1. short-circuited metal-ferroelectric-metal capacitor of P4mm BaTiO3(001) with SrO-terminated SrRuO3(001) as the metal, 25 cation planes thick, ending in TiO2, cubic perovskite SrRuO3 strained to fit the film, abrupt single-domain model, planes counted from the interface that the polarization points away from: r2SCAN+rVV10 (remark: not checked against measurements) Bader charge averaged over the cations in cation plane 7 2.30 e, Bader charge averaged over the cations in cation plane 8 1.56 e, Bader charge averaged over the cations in cation plane 9 2.30 e, Bader charge averaged over the cations in cation plane 10 1.56 e, Bader charge averaged over the cations in cation plane 11 2.30 e, Bader charge averaged over the cations in cation plane 12 1.56 e